Within PET-OMat-S (machine-learned potential), SiGe (Imm2, No. 44) is found to have an enthalpy of formation of 0.02 eV per atom.

Within PET-MAD-S 1.6 (machine-learned potential), the (100) IrTe2 surface (C2/m, No. 12) (film 10.0 angstroms in thickness) is found to have a specific surface energy of 0.54 J/m².